Computed values

Compound & Symmetry & Functional & CIELAB lightness L* & Color coordinate a* & CIELAB b* & Chroma C* \\
\hline
CaMg$_2$Au$_4$Ga & R$\bar{3}$m, No. 166 & DFT-r2SCAN & 86 & -1 & -5 & 5 \\